DFT results

orthorhombic PtMoW2 in Pmmm by HSE06 hybrid DFT => energy of formation 0.13 eV per atom
Zr2GeN in P63/mmc by SevenNet-l3i5 (machine-learned potential) => shear modulus (Hill average) 64.14 GPa, Young's modulus (Hill average) 172.2 GPa, elastic constant C11 268.3 GPa, elastic constant C12 148.5 GPa, elastic constant C13 144.5 GPa, elastic constant C33 232.7 GPa
trigonal NbTaCSe2 in P3m1 by rev-vdW-DF2 => bulk modulus 67 GPa
monoclinic WMgS4 in P2/c by r2SCAN meta-GGA (remark: doubtful: the gap is so narrow that the bands may be crossed or inverted) => calculated smallest direct gap 0.152 eV
trigonal SnGe2STe2 in P3m1 by DFT-LDA => calculated band gap 0.48 eV
tetragonal Cd3BeTe4 in I-42m by HSE06 hybrid DFT => calculated band gap 2.00 eV
rutile SnO2 in P42/mnm by DFT (PBEsol) => highest zone-centre vibration of the computed cell 733.0 cm⁻¹
rhombohedral GaIn4AsSb4 in R3m, 1.5 GPa by r2SCAN meta-GGA => calculated band gap 0.00 eV
monoclinic Cd2Li2Cs2Te3Se in C2 by r2SCAN+D3(BJ)-ATM => calculated band gap 2.10 eV
monoclinic Ti4S5O in C2 by r2SCAN meta-GGA (remark: doubtful: the cell and its end members may not have kept one structure) => energy of mixing from Ti2O3 and Ti2S3 in the Immm structure 100.4 meV/atom
hexagonal SnCdBa in P6_3mc by WC => volume 30.8 Å³ per atom
trigonal ScIn5N6 in P31m by PET-OMat-S (machine-learned potential) => lowest optical phonon at the zone centre (negative if imaginary) 94.65 cm⁻¹, mean lattice thermal conductivity at 300 K 47.04 W/(m K), lattice thermal conductivity across the c axis at 300 K 44.41 W/(m K), lattice thermal conductivity along the c axis at 300 K 52.30 W/(m K), mean lattice thermal conductivity at 300 K with a single isotope of each element 47.31 W/(m K)
cubic Li3SbS4 in P-43m, +0.5% (001) biaxial strain by SCAN+rVV10 => energy relative to the unstrained cell 0.066 meV/atom, mean in-plane stress, positive in tension 0.253 GPa
rhombohedral V2C in R-3m by r2SCAN meta-GGA => energy of formation -0.50 eV per atom [expt.: V2C (phase not stated): formation enthalpy -147.5 kJ/mol (298 K)]
LaCd in Cmcm by DFT (PBEsol) => energy of formation -0.28 eV per atom
WNb5 in C2/m by HSE06 hybrid DFT => volume 17.4 Å³ per atom